First-principles data

According to TM, Rh₂PdSi₂ [P4/mbm] has a cell volume per atom of 13.3 Å3/atom.
At the r2SCAN+D3(BJ) level, ZrTe₂S₆ [C2/m] shows a cell volume per atom of 24.4 Å3/atom.